* Sr2LaZnTe2 [P-3m1, trigonal], wavelength: 633, thickness: 10: r²SCAN mean absorption cross section per unit volume of a small sphere in water at wavelengths from 700 to 1350 nm 18.3 μm² per μm³, mean interband contribution to Im ε between 800 and 2500 nm 15.5
* Na3GaVO4 [P3m1, trigonal]: r²SCAN mean absorption cross section per unit volume of a small sphere in water at wavelengths from 700 to 1350 nm 28.9 μm² per μm³, mean absorption cross section per unit volume of a small sphere in water at wavelengths from 400 to 700 nm 3.7 μm² per μm³
* Na3AgGaVO4 [R3m, rhombohedral], wavelength: 633, thickness: 10: r²SCAN mean absorption cross section per unit volume of a small sphere in water at wavelengths from 700 to 1350 nm 16.6 μm² per μm³, mean interband contribution to Im ε between 800 and 2500 nm 2.2